Calculated properties

* ordered In₀.₅Ga₀.₅Se₀.₂₅Te₀.₇₅ (No. 160), -3.6% biaxial strain in the (0001) plane: AM05 (remark: doubtful) density of states within about 0.2 eV of the Fermi level 0.335 states/eV per atom
* LaAlP₂O₆ (No. 166): HSE06 (remark: doubtful) hole mass (harmonic mean over directions) 1.671 m_e
* C7H4F2Se (P21/m), at 1 GPa: LDA (remark: doubtful) hole mass (harmonic mean over directions) 3.629 m_e
* CoPSe (P21/c): HSE06 volume 15 Å³/atom